HSE06 on r2SCAN+rVV10 geometries gives Mg/Mo co-doped tetragonal HfO₂ (P42/nmc) with 6.25% Mg and 6.25% Mo on the cation sites (zero external stress, random alloy modelled by one Hf₂₈Mg₂Mo₂O₆₄ SQS) (remark: not checked against measurements; the tetragonal cell is distorted, and is tetragonal only on average) a theoretical energy gap (counting any defect levels) of 3.53 eV.

DFT (r2SCAN) gives wurtzite ZnS alloyed with Ca at 41.7% of the cation sites (zero external stress, random alloy modelled by one Zn₂₈Ca₂₀S₄₈ SQS) (remark: the same calculation in HSE06 missed its lab check) a theoretical energy gap (counting any defect levels) of 2.71 eV.

HSE06 on r2SCAN+rVV10 geometries predicts that wz-AlN:Li,P with 8.33% Li and 8.33% P as percentages of all cation sites (zero external stress, random alloy modelled by one Al₄₀Li₄P₄N₄₈ SQS) (remark: this method missed its lab check) has a theoretical energy gap (counting any defect levels) of 2.71 eV.

HSE06 on r2SCAN+rVV10 geometries predicts that polar orthorhombic (Pca21) Hf0.25Zr0.75O2 with Ti on 6.25% of the cation sites (stress-free, one quasi-random Zr23Hf7Ti2O64 cell) (remark: not checked against measurements) has a theoretical energy gap (counting any defect levels) of 4.68 eV.

HSE06 on r2SCAN+rVV10 geometries predicts that Sc-W co-doped m-ZrO₂ (P21/c), 6.25 cat% Sc and 3.12 cat% W (zero external stress, random alloy modelled by one Zr₂₉Sc₂WO₆₄ SQS) (remark: not checked against measurements) has a theoretical energy gap (counting any defect levels) of 3.91 eV.

HSE06 on r2SCAN+rVV10 geometries predicts that NaCl-type GaN with 16.7% Be and 16.7% Zr substitution on the cation sublattice (zero external stress, random alloy modelled by one Ga₃₂Be₈Zr₈N₄₈ SQS) (remark: this method missed its lab check) has a theoretical energy gap (counting any defect levels) of 3.27 eV.

HSE06 on r2SCAN+rVV10 geometries predicts that vacancy-compensated Sr-doped Hf₀.₅Zr₀.₅O₂ (monoclinic, P21/c) with 3.12% Sr on cation sites and 1.56% vacancies on O sites (in-plane lattice fixed to the polar phase's (111) plane at +3% biaxial strain, most stable orientation of this phase, one Zr₁₆Hf₁₅SrO₆₃ special quasirandom structure) (remark: not checked against measurements) has a theoretical energy gap (counting any defect levels) of 5.19 eV.

rev-vdW-DF2 with spin-orbit coupling gives a bilayer of GaSe-type Ga2SSe (S-Ga-Ga-Se from the bottom) on GaS in AbbA BaaB stacking (sites lettered from the bottom, anions in capitals, strained to a common lattice) (remark: not checked against measurements) a theoretical energy gap of 1.84 eV.

DFT (r2SCAN) predicts that layered hexagonal AlN alloyed with Zn and Ti (16.7% and 16.7% of the cation sublattice, respectively), flat layers imposed (epitaxially strained to the (0001) plane of the wurtzite phase at -1% biaxial strain, single Al₃₂Zn₈Ti₈N₄₈ SQS) (remark: the same calculation in HSE06 missed its lab check) has a theoretical energy gap (counting any defect levels) of 0.72 eV.

HSE06 on r2SCAN+rVV10 geometries predicts that Al₀.₇₅Sc₀.₂₅N:As (wurtzite, 4.17% of anion sites substituted) (cell relaxed to zero stress, single Al₃₆Sc₁₂N₄₆As₂ SQS, all units switched together via the layered hexagonal phase) has a theoretical energy gap (at the transition state) of 2.46 eV.

HSE06 on r2SCAN+rVV10 geometries predicts that wz-AlN:Zn,Ge with 4.17% Zn and 4.17% Ge as percentages of all cation sites (zero external stress, random alloy modelled by one Al₄₄Zn₂Ge₂N₄₈ SQS) (remark: this method missed its lab check) has a theoretical energy gap (counting any defect levels) of 4.95 eV.

DFT (r2SCAN) predicts that polar orthorhombic (Pca21) ZrO2 with Nd on 6.25% of the cation sites and compensating vacancies on 1.56% of the O sites (clamped to the polar phase's (111) plane at 0% biaxial strain, in its own lowest orientation, one quasi-random Zr30Nd2O63 cell) (remark: not checked against measurements; 4f levels left out) has a theoretical energy gap (counting any defect levels) of 3.80 eV.

DFT-LDA gives monolayer In₂Te₃ in the α-In₂Se₃ structure (relaxed from a polar seed structure with metal-anion tetrahedra below and octahedra above) (remark: not checked against measurements; another form is lower than the polar one) a theoretical energy gap of 0.66 eV.

HSE06 on r2SCAN+rVV10 geometries predicts that wz-GaN:Sr,Zr with 4.17% Sr and 4.17% Zr as percentages of all cation sites (zero external stress, single Ga₄₄Sr₂Zr₂N₄₈ SQS cell, lowest-lying free (unconstrained) switching path found, 48-f.u. cell) has a theoretical energy gap (at the transition state) of 2.61 eV.

hybrid DFT (HSE06) predicts that polar o-phase Hf₀.₅Zr₀.₅O₂ (Pca21, No. 29) with anion-site fractions of 3.12% N and 3.12% F (zero external stress, random alloy modelled by one Hf₁₆Zr₁₆O₆₀N₂F₂ SQS) (remark: not checked against measurements) has a theoretical energy gap (counting any defect levels) of 5.35 eV.

HSE06 on r2SCAN+rVV10 geometries predicts that polar orthorhombic (Pca21) Hf0.5Zr0.5O2 with Ti on 12.5% of the cation sites ((001) film at 0% biaxial strain, one quasi-random Hf14Zr14Ti4O64 cell, uniform polarization reversal with oxygen crossing the cation planes, through Pbcm) has a theoretical energy gap (at the transition state) of 4.63 eV.

HSE06 on r2SCAN+rVV10 geometries gives wz-GaN:Be,Ti with 16.7% Be and 16.7% Ti as percentages of all cation sites (zero external stress, single Ga₃₂Be₈Ti₈N₄₈ SQS cell, lowest-lying free (unconstrained) switching path found, 48-f.u. cell) a theoretical energy gap (at the transition state) of 2.66 eV.

HSE06 on r2SCAN+rVV10 geometries gives Be-doped polar orthorhombic HfO₂ (Pca2₁) with Be on 3.12% of cation sites and charge-compensating vacancies on 1.56% of O sites ((001) thin film, in-plane biaxial strain 0%, one Hf₃₁BeO₆₃ quasirandom supercell, homogeneous ferroelectric switching with the path passing through the tetragonal polymorph) (remark: the tetragonal structure is distorted) a theoretical energy gap (at the transition state) of 6.06 eV.

DFT (r2SCAN) gives antipolar orthorhombic (Pbca) HfO2 with Al on 6.25% of the cation sites and Ta on 6.25% of the cation sites (clamped to the polar phase's (001) plane at +2% biaxial strain, in its own lowest orientation, one quasi-random Hf28Al2Ta2O64 cell) (remark: not checked against measurements) a theoretical energy gap (counting any defect levels) of 4.05 eV.

DFT (r2SCAN) predicts that layered hexagonal AlN alloyed with Mg and Zr (16.7% and 16.7% of the cation sublattice, respectively), flat layers imposed (epitaxially strained to the (0001) plane of the wurtzite phase at +2% biaxial strain, single Al₃₂Mg₈Zr₈N₄₈ SQS) (remark: the same calculation in HSE06 missed its lab check) has a theoretical energy gap (counting any defect levels) of 1.03 eV.

HSE06 on r2SCAN+rVV10 geometries predicts that antipolar o-Hf₀.₅Zr₀.₅O₂ (Pbca) with 6.25% Sr cation substitution compensated by 3.12% vacancies on the O sublattice (in-plane lattice fixed to the polar phase's (001) plane at -2% biaxial strain, most stable orientation of this phase, one Hf₁₅Zr₁₅Sr₂O₆₂ special quasirandom structure) (remark: not checked against measurements) has a theoretical energy gap (counting any defect levels) of 5.51 eV.

rev-vdW-DF2 predicts that a bilayer of GaSe-type Ga2SeTe (Te-Ga-Ga-Se from the bottom) on ZrSe2 in AbC AccA stacking (sites lettered from the bottom, anions in capitals, strained to a common lattice) (remark: not checked against measurements; rough, as the gap is nearly or fully closed) has a theoretical energy gap of 0.00 eV.

DFT-LDA gives monoclinic HfO₂ (P21/c) alloyed with Ti at 6.25% of the metal sites (in-plane lattice fixed to the polar phase's (001) plane at +2% biaxial strain, most stable orientation of this phase, one Hf₃₀Ti₂O₆₄ special quasirandom structure) (remark: not checked against measurements) a theoretical energy gap (counting any defect levels) of 2.96 eV.

hybrid DFT (HSE06) predicts that P42/nmc tetragonal HfO₂:(La,H), La on 3.12% of cation sites, H on 1.56% of anion sites (zero external stress, random alloy modelled by one Hf₃₁LaO₆₃H SQS) (remark: not checked against measurements; the tetragonal cell is distorted, and is tetragonal only on average) has a theoretical energy gap (counting any defect levels) of 6.01 eV.

HSE06 on r2SCAN+rVV10 geometries predicts that layered hexagonal (held flat) GaN with Li on 2.08% of the cation sites and Hf on 4.17% of the cation sites (stress-free, one quasi-random Ga45Hf2LiN48 cell) (remark: this method missed its lab check) has a theoretical energy gap (counting any defect levels) of 2.62 eV.

HSE06 on r2SCAN+rVV10 geometries predicts that a H-phase MoTe₂ monolayer supported on a polar CuGaP₂Se₆ monolayer (√3×√3 on 1×1 cells, rotated by 30°, the polar layer strained to fit, the polar layer's dipole away from H-MoTe2, which lies on its side without the Cu) (remark: not checked against measurements; the polarity is only the starting one, as the polar layer doesn't keep both) has a theoretical energy gap of 1.28 eV.

r2SCAN+rVV10 gives zinc blende GaN with Mg on 25% of the cation sites and Sn on 25% of the cation sites (stress-free, one quasi-random Ga24Mg12Sn12N48 cell) (remark: the same calculation in HSE06 missed its lab check) a theoretical energy gap (counting any defect levels) of 0.87 eV.

HSE06 on r2SCAN+rVV10 geometries predicts that Al-doped polar orthorhombic HfO₂ (Pca2₁) with Al on 12.5% of cation sites and charge-compensating vacancies on 3.12% of O sites ((001) epitaxial film, biaxial strain of -2%, alloy modelled by one Hf₂₈Al₄O₆₂ SQS, spatially uniform switching where the spacer layers turn polar and the polar layers turn into spacers) (remark: a more distorted form of the stress-free polar phase is lower) has a theoretical energy gap (at the transition state) of 5.65 eV.

DFT (r2SCAN) gives the zinc-blende phase of Al₀.₆₇Sc₀.₃₃N in which titanium substitutes for 8.33% of the cations and carbon for 8.33% of the anions (zero external stress, random alloy modelled by one Al₂₈Sc₁₆Ti₄C₄N₄₄ SQS) (remark: the same calculation in HSE06 missed its lab check) a theoretical energy gap (counting any defect levels) of 2.15 eV.

HSE06 on r2SCAN+rVV10 geometries gives wurtzite CaO with 1 Zn for Ca in 16 formula units (stress-free, space group Pm) (remark: not checked against measurements; the wurtzite cell's phonons weren't tested) a theoretical energy gap of 4.48 eV.

HSE06 on r2SCAN+rVV10 geometries predicts that anatase TiO₂ co-doped with 1 Nd and 1 Ta on Ti sites per 16 formula units (lowest-energy configuration found, zero stress, space group P1) (remark: not checked against measurements; 4f levels left out) has a theoretical energy gap of 3.65 eV.

HSE06 on r2SCAN+rVV10 geometries predicts that polar o-phase HfO₂ (Pca21, No. 29) with anion-site fractions of 1.56% N and 1.56% H (homogeneous switching via polar/spacer layer exchange, stress-free Hf₃₂O₆₂NH cell) (remark: another path to the same state is lower) has a theoretical energy gap (at the transition state) of 5.25 eV.